DFT results

- LiTlZn2O4 (I-42m): r2SCAN C11 114 GPa, C12 94.4 GPa, C13 90.4 GPa, C33 131 GPa, C44 46.6 GPa, C66 52.0 GPa
- Rb2Mn2C12O12·2H2O (P21/c): r2SCAN+rVV10 C46 -1.5 GPa